Calculated properties

[hybrid DFT (HSE06)] dysprosium cobaltate (DyCoO3) (Pnma, no. 62) (remark: 4f levels left out): calculated electronic band gap = 3.1 eV
[DFT (r2SCAN)] Y3Ru2Ag (P4/mmm, no. 123): Y 4d projected DOS at the Fermi level (states/eV per Y atom) = 0.41, Ru 4d projected DOS at the Fermi level (states/eV per Ru atom) = 0.40, Ag 4d projected DOS at the Fermi level (states/eV per Ag atom) = 0.040
[r2SCAN+rVV10] NaAgSnCl6 (P-31c, no. 163): Sn-site V_zz = 0.27 ×10²¹ V/m², asymmetry parameter of the electric field gradient at Sn = 0.00, Cl-site V_zz = 18.1 ×10²¹ V/m², asymmetry parameter of the electric field gradient at Cl = 0.36, magnitude of e²qQ/h at the Cl site = 35.8 MHz, maximum chlorine nuclear quadrupole resonance (NQR) frequency = 18.3 MHz
[DFT (r2SCAN)] Ni2Pd3Cu4 (C2/m, no. 12): total magnetic moment per atom = 0.0 μB/atom
[DFT (r2SCAN)] Zr2Pd2CuAgIn2 (P-4m2, no. 115): ħω_p (intraband, unscreened) = 3.65 eV, smallest principal Drude plasma energy ħω_p = 3.53 eV, first (lowest) plasmon energy = 12.89 eV, solar absorptance α_s (opaque) = 50 %, visible light transmittance of a 10 nm film = 36 %, width of the energy range where the principal components of Re ε differ in sign = 0.00 eV
[DFT (r2SCAN)] Sc3Co2NiSn3 (P-62m): Sn-site V_zz = 13.2 ×10²¹ V/m², asymmetry parameter of the electric field gradient at Sn = 0.81
[DFT (r2SCAN)] HfTiZn4 (Pmmm, no. 47): largest sphere-integrated spin magnetisation = 0.62 μ_B
[r2SCAN shifted to the HSE06 gap] Gd(SeO3)Cl (Pnma): n_∞ = 1.78, optical dielectric constant = 3.15, index of refraction n for 589 nm light = 1.80, optical birefringence (λ → ∞) = 0.090, Δn at 589 nm = 0.097, Abbe's number = 45
[DFT (r2SCAN)] Fe2Ni7 (P-31m, no. 162): imaginary part of the interband dielectric function at 3 eV = 13, imaginary part of the interband dielectric function at 5 eV = 5.0
[DFT (r2SCAN)] Rh3CuIn2 (P4/mmm, no. 123): nearest-neighbour Rh–Cu distance = 2.62 Å, nearest-neighbour Rh–In distance = 2.72 Å
[r2SCAN+rVV10] NiGa2Se4 (P-3m1, no. 164): nickel 3d occupation number per atom = 8.5, occupied Ni 3d band centre relative to the VBM = -2.29 eV, gallium 4s occupation number per atom = 1.1, occupied Ga 4s band centre relative to the VBM = -7.90 eV, gallium 4p occupation number per atom = 1.7, selenium 4p occupation number per atom = 4.5
[DFT (r2SCAN)] BaNi2Si2 (P4/nmm, no. 129): average Bader charge of Ba = 1.26 e, average Bader charge of Ni = -0.74 e, average Bader charge of Si = 0.11 e